First-principles data

Task: estimate the MACE-MPA-0 (machine-learned potential) result for BaTiO3 [Pm-3m] (on the lattice of PbTiO3).
Answer: Hill-averaged shear modulus GH 121.0 GPa, VRH Young's modulus 304.0 GPa, elastic stiffness coefficient c11 347.5 GPa, elastic stiffness coefficient c12 137.8 GPa, elastic stiffness coefficient c44 133.1 GPa and Poisson's ratio (Voigt–Reuss–Hill average) 0.256
In experiments on unstrained BaTiO3 (P4mm), the Poisson's ratio is 0.31 (ceramic, density 5.5 g/cm3). In experiments on unstrained BaTiO3 (cubic, Pm-3m), the Young's modulus is 120 GPa (ceramic, above Tc), the C11 is 214 GPa, the C12 is 140 GPa and the C44 is 108 GPa (single crystal, paraelectric phase). In experiments on unstrained BaTiO3 (tetragonal, P4mm), the shear modulus is 67 GPa (polycrystal, 293 K).